Crystal; Space group; Theory; Volume [A^3/atom]
Ga2Al2B2Sb3P3; C2; DFT-PBEsol; 21